{"formula": "MoC", "sg": "F4̄3m, cubic", "case": "(110) surface, film thickness 8.2 Å", "xc": "DFT-PBEsol", "surface energy [J/m2]": 2.07}
{"formula": "TiZrO₄", "sg": "Pmn2₁, orthorhombic", "case": "(100) surface, film thickness 7.8 Å", "xc": "DFT-PBEsol", "surface energy [J/m2]": 0.48}